Calculated properties

## α-cristobalite SiO2(101) with 4.9 OCH3 per nm², band of the Si-O stretch of O bonded to C and Si (mixed with the motion of the slab's own bonds; O-C stretch of CH3 bonded to O; 8 modes per cell), 1.6 nm² cell
PBEsol results
remark: such values missed their lab check in r2SCAN+rVV10; less sure, as it couples to atoms that were held
intensity-weighted average harmonic wavenumber: 819 cm-1

## diamond cubic Si (space group Fd-3m), C on Si's site next to interstitial Ni, charge 0, Cs symmetry, local vibrational mode: the 2nd highest of 3 found about its light atoms
RPBE at r²SCAN's lattice results
remark: further local modes may be missing
harmonic mode frequency ω (64-site supercell, Brillouin zone sampled at one point): 591 cm-1